Calculated properties

formula & space group & method & isotropic aggregate V$_{S}$ [km s⁻¹] & Debye temperature (elastic) [K] \\
\hline
Au$_{3}$PdTi$_{8}$V$_{4}$ & #8 & PET-OMAD-S (machine-learned potential) & 2.959 & 397.4 \\